Calculated properties

[ωB97M-V//r2SCAN+rVV10] hydroxylated beta-Ga2O3 (010) surface with 5.8 terminal and 5.8 bridging OH groups per square nanometre, reaction OH* + MeOH → OMe* + H2O (surface group's replacement), surface supercell of 1.37 nm² (remark: not checked against measurements): ΔE_ads before reaction (negative if bound) = -1.03 eV, energy of reaction between isolated reactants and isolated products = -0.03 eV, E_rxn with the gaseous product still adsorbed, relative to the separated reactants = -0.60 eV, desorption energy E_des (gaseous product) = 0.57 eV
[rev-vdW-DF2] single H atom adsorbed on Ir(211) with 1.6 preadsorbed hexafluoroacetylacetonate ligands per nm², 1.82 nm² cell, hfac: hexafluoroacetylacetonate: net atoms-in-molecules (AIM) charge of the adsorbate = -0.15 e, adsorption-induced work function change = 0.01 eV, largest harmonic frequency of the adsorbed species = 1391 cm^-1
[r2SCAN + T-matrix and Boltzmann transport] baddeleyite-type HfO2, interstitial Mg atom (Mg_i), q = +2, defect density 1×10²⁰ cm⁻³, without phonon-carrier scattering, orientational average (remark: this method missed its lab check on dopants that give free carriers; the defect's scattering is probably a little low; the host's anharmonic force constants fit less well than usual): drop in κ_lat at T = 300 K = 18 %, 300 K thermal resistivity rise due to defects = 17 m K/kW
[HSE06 on r2SCAN geometries] amorphous multicomponent oxide with In, Ga and Zn cations in a mole ratio of 3:1:1, In atom (bonded to 5 O; to 6 O without the defect; 2.47 Å from the defect) at an O vacancy (charge +2; the missing O was bonded to 3 In and 1 Zn; nearest metals In at 2.5 Å, In at 2.6 Å, Zn at 2.7 Å, In at 2.9 Å and In at 3.4 Å) (remark: such values missed their lab check, which had only other elements; a learned potential made the glass): ¹¹⁵In quadrupolar coupling constant C_Q = 208 MHz
[HSE06-D3(BJ)//r2SCAN+rVV10] Ge(100)-(2×1), with one Br on each dimer atom, etch step (*Ge)2GeBr2 → the surface without it + GeBr2(g) (GeBr2 leaving; once the site has reacted with 1 Br2), 1.28 nm² cell (remark: includes the strain of a crowded layer; its k-points omit Γ, so the gap may be too wide; one ligand starts as a bridge to another atom; other bonds change too): theoretical thin-slab band gap including surface states at the transition state = 1.29 eV, theoretical HOMO–LUMO gap of the thin slab after the step (including surface states, any gaseous product removed) = 0.70 eV, highest occupied eigenvalue of the reacted slab, referenced to the vacuum level, with no gas-phase products present = -6.38 eV, lowest unoccupied eigenvalue of the reacted slab, referenced to the vacuum level, with no gas-phase products present = -5.68 eV
[RPBE] Si dangling bond back-bonded to three O atoms near the interface of SiO2 on Si0.75Ge0.25(110) strained to Si, 4.3 Å into the amorphous SiO2 from interface 2, total charge 0, reaction: Si-H → bare Si + H on a nearby anion (remark: one path at one site in one model; the same calculation in HSE06 missed its lab check): forward reaction barrier = 3.47 eV
[r²SCAN] cubic RuSi (Pm-3m), vacancy-mediated migration of Cd, substitutional on the Si site, paired with V_Si (remark: not checked against measurements; may not be converged with the cell's size): vacancy–solute binding energy, positive for attraction = -0.24 eV
[r2SCAN ΔSCF] a-InZnO (In:Zn = 2:1), In atom (neighbours O at 2.07, 2.08, 2.09 and 2.13 Å; nearest metal Zn at 3.22 Å; 2.43 Å from the defect) at an O vacancy (charge +2; the missing O was bonded to 3 In; nearest metals In at 2.4 Å, In at 2.5 Å, Zn at 2.8 Å, In at 3.2 Å and In at 3.4 Å) (remark: not checked against measurements; a learned potential made the glass; without the cell's charged background, about 0.2 eV higher per unit of positive charge): ΔE_B(In 3d) with respect to the pristine-film In average = 0.43 eV
[r2SCAN+rVV10] O2 on the bare NiO(100) surface, intact molecule, surface coverage 0.73 nm^-2 (remark: no Hubbard U): net QTAIM charge of the adsorbate = -0.20 e, vacuum level shift ΔE_vac due to adsorption = 0.13 eV, absolute Hirshfeld spin moment of the adsorbate = 1.63 μB
[GGA-PBEsol] α-cristobalite SiO2(101) with 4.9 single silanols per nm², band of the antisymmetric C-H stretch of CH3 bonded to O (4 modes per cell) at the reacting site after the step O-Hf(OMe)3* → O-HfH(OMe)2* + H2C=O (earlier: Hf(OMe)4 monomer binds at O-H and loses OMe as MeOH), 1.6 nm² cell (remark: not checked against measurements; another conformer than in r2SCAN+rVV10; the product may have lower forms; rough, from few k-points): infrared intensity per cell, sum of the two in-plane polarizations = 120 km/mol
[HISS] N on O's site near the interface of Al2O3 on GaN(0001), 1.1 Å into the amorphous Al2O3 from interface 2, the N face, (000-1), of GaN against Al2O3, at a site bonded to 3 Al (remark: one site in one model; the same calculation in HSE06 missed its lab check): effective correlation energy U for defect charge q = 0 = 1.49 eV
[rev-vdW-DF2] reaction RhCp(CO)2* → RhCp(CO)* + CO* on Rh(111) precovered with 5.7 CO per nm², A = 1.57 nm² (remark: this method missed its lab check on clean surfaces' barriers; the clean surface's value is doubtful): ΔΔE_TS (covered − clean, each vs. gas phase) = -0.24 eV
[r²SCAN] a-InZnO (In:Zn = 1:5), Zn atom (bonded to 4 O; 3.07 Å from the defect) at interstitial H (charge +1; as a hydroxyl; nearest metals Zn at 2.3 Å, Zn at 2.4 Å, Zn at 2.5 Å, Zn at 2.6 Å and Zn at 3.1 Å) (remark: not checked against measurements; a learned potential made the glass; without the cell's charged background, about 0.2 eV higher per unit of positive charge; with the core hole its sign may differ): Zn 1s binding energy shift without final-state effects, relative to the Zn average in the defect-free film = -0.06 eV, initial-state contribution to the Zn 1s binding energy shift, referenced to the same atom with no defect present = 0.05 eV
[LAK + Landauer transport] Σ85 (11 7 0)[001] symmetric tilt grain boundary in bcc W (remark: the same calculation in r2SCAN missed its lab check): area-normalized resistance = 1.52 fΩ m², R̄ = 52.7 %, Landauer conductance per unit area = 0.3458 ×10¹⁵ S/m²
[PBE0-D3(BJ)//ωB97X-D3(BJ)] insertion reaction SiCl4 + SiHCl → SiHCl2SiCl3 in the gas phase (remark: the same calculation in ωB97M-V missed its lab check on activation energies): enthalpy of activation at 298 K (singlet pathway, from separated reactants) = -3.9 kJ mol⁻¹
[LAK on r2SCAN geometries] a-GaZnO (Ga:Zn = 1:2), O atom (bonded to 1 Ga and 3 Zn; 3.23 Å from the defect) at an O vacancy (charge 0; the missing O was bonded to 2 Ga and 1 Zn; nearest metals Zn at 1.5 Å, Ga at 1.9 Å, Ga at 2.4 Å, Zn at 3.2 Å and Zn at 3.4 Å) (remark: such values missed their lab check; a learned potential made the glass): C_Q(¹⁷O) = -1.87 MHz